Computed values

amorphous In-Zn oxide (In:Zn = 1:2), Zn atom (bonded to 4 O; 3.28 Å from the defect) at an O vacancy (charge +2; the missing O was bonded to 1 In and 3 Zn; nearest metals In at 2.3 Å, Zn at 2.4 Å, Zn at 2.5 Å, Zn at 2.7 Å and Zn at 3.3 Å)
functional: LAK on r2SCAN geometries
remark: such values missed their lab check; a learned potential made the glass
C_Q (e²qQ/h) of ⁶⁷Zn: 9.6 MHz